crystal, system, theory, remark, result
YB2(11-20) [P6/mmm] on top of ZnFe2O4(100) [Fd-3m], -, r²SCAN+rVV10, -, shortest interatomic distance across the interface 1.41 Å; interfacial dipole energy -2.84 eV
W(110) on AlF3(11−20) (rhombohedral trifluoride structure), -, r²SCAN+rVV10 with HSE06 band edges, -, electron barrier height 3.05 eV
BN(110) [F-43m] on top of Rh(110) [Fm-3m], -, r²SCAN+rVV10, this method missed its lab check, static relative permittivity of the film normal to the interface 7.13
"junction between PbZrxSn1−xO3 (x = 0.5) and SrSnO3, (001) orientation, at the in-plane lattice constant of PbZr0.5Sn0.5O3", -, a dielectric-dependent hybrid with spin–orbit coupling, -, valence-band offset (PbZr0.5Sn0.5O3 minus SrSnO3) 1.246 eV; calculated band gap of PbZr0.5Sn0.5O3 3.577 eV; calculated band gap of SrSnO3 4.048 eV
V2C(010) [Pbcn] on top of Bi(01-12) [R-3m], -, r²SCAN+rVV10, -, interfacial work of separation 2.36 J m⁻²; shortest interatomic distance across the interface 2.46 Å; contact potential difference -0.27 eV
Te in place of Ge or Si at the interface of CoSi2(001) on Si0.5Ge0.5(001), 0.81×10¹⁴ per cm², DFT (r2SCAN), an idealized interface; this method failed its lab check, change in n-type Schottky barrier height (doped − undoped) -0.03 eV
CdS/AlAs0.25Sb0.75 on MgSe(110), -, HSE06 with spin–orbit coupling, this method failed a lab check: barrier for electrons, conduction-band offset (AlAs0.25Sb0.75 minus CdS) 0.947 eV
vertical PtSeS/PtTeS heterostructure of monolayers, -, r²SCAN+rVV10 with HSE06 band edges, -, conduction-band offset (PtSeS minus PtTeS) 0.595 eV